Ti-for-Mo substitution in a suspended 2H Janus MoSSe monolayer was studied in rev-vdW-DF2 (remark: not checked against measurements), where its E_f(q = 0), μ_Ti = μ(hcp Ti), μ_Mo = μ(bcc Mo) equals -0.21 eV. Zr_S defect in a free-standing 2H-WS2 monolayer was studied in HSE06 (remark: a lower bound, as the guest's own compounds aren't counted; not checked against measurements), where its E^f[D^0] at the W-rich limit, with hcp Zr as the Zr reservoir equals 1.33 eV and its E^f[D^0] at the S-rich limit, with hcp Zr as the Zr reservoir equals 2.71 eV. an adatom of Ti on free-standing monolayer MoS2 (2H) under 2% biaxial tension was studied in rev-vdW-DF2 (remark: not checked against measurements), where its neutral-defect formation energy with μ_Ti from hcp Ti equals 1.70 eV. OH incorporated substitutionally on the tellurium sublattice of a free-standing GaTe monolayer was studied in HSE06 (remark: not checked against measurements), where its formation energy when neutral (from O2 gas, H2 gas and solid Te) equals -0.67 eV. Within rev-vdW-DF2, the C_Te + V_Te pair on opposite faces of a free-standing 2H-MoTe2 monolayer (remark: a lower bound, as the guest's own compounds aren't counted; not checked against measurements) is found to have a neutral formation energy, Mo-rich, with C from graphite of 2.91 eV and a neutral formation energy, Te-rich, with C from graphite of 3.44 eV. Within HSE06, interstitial Ti inside the layer in free-standing monolayer TiS3 (remark: depends on the cell's size; the same atoms are lower as another defect; not checked against measurements) is found to have a neutral-defect formation energy with μ_Ti from hcp Ti of -0.36 eV, an E^f(q = 0) at the Ti-rich limit of -0.36 eV and an E^f(q = 0) at the S-rich limit of 4.12 eV. Within HSE06, an adatom of Al on free-standing monolayer 1T-SnS2 (remark: depends on the cell's size; the adatom has sunk in, nearly as a split interstitial; the same atoms are lower as another defect; not checked against measurements) is found to have a formation energy for charge state q = 0, with μ_Al from face-centered cubic Al of 0.17 eV. Within HSE06, Fe on Zr's site in free-standing monolayer 1T-ZrSe2 (remark: depends on the cell's size; a hybrid suits the metal reservoir poorly; a lower bound, as the guest's own compounds aren't counted; not checked against measurements) is found to have a formation energy of the neutral defect under Zr-rich conditions, with μ_Fe referenced to bcc Fe of 4.44 eV and a formation energy of the neutral defect under Se-rich conditions, with μ_Fe referenced to bcc Fe of -0.26 eV. Within r²SCAN+rVV10, complex of Ni_W and a nearby H adatom in unsupported monolayer 2H-WSe2 (remark: not checked against measurements) is found to have a formation energy when neutral (from fcc Ni, H2 gas and bcc W) of 3.22 eV. substitutional Pb on the Ga site in freestanding GaS monolayer was studied in r²SCAN+rVV10 (remark: a lower bound, as the guest's own compounds aren't counted; not checked against measurements), where its defect formation energy in the neutral charge state, Ga-rich limit, bulk fcc Pb as the Pb reservoir equals 2.31 eV and its defect formation energy in the neutral charge state, S-rich limit, bulk fcc Pb as the Pb reservoir equals 0.85 eV. Within HSE06, Al-for-Sn substitution in suspended single-layer SnSe with puckered (phosphorene-like) structure (remark: a lower bound, as the guest's own compounds aren't counted; not checked against measurements) is found to have a defect formation energy in the neutral charge state, Sn-rich limit, bulk fcc Al as the Al reservoir of -0.15 eV and a defect formation energy in the neutral charge state, Se-rich limit, bulk fcc Al as the Al reservoir of -0.94 eV. Within r²SCAN+rVV10, Hf on N's site in free-standing monolayer h-BN (remark: the same atoms are lower as another defect; depends on the cell's size; a lower bound, as the guest's own compounds aren't counted; not checked against measurements) is found to have an E^f[D^0] at the B-rich limit, with hcp Hf as the Hf reservoir of 8.13 eV and an E^f[D^0] at the N-rich limit, with hcp Hf as the Hf reservoir of 10.82 eV.